Calculated properties

According to DD-r²SCANH, MgTeMoO₆ (P2₁2₁2) has a calculated minimum direct band gap of 4.946 eV.

According to MS-B86bl, H2Mn2O3 (P-3m1) (remark: not the ground state; doubtful: it includes the strain energy of another functional's geometry) has a formation energy of -1.15 eV/atom.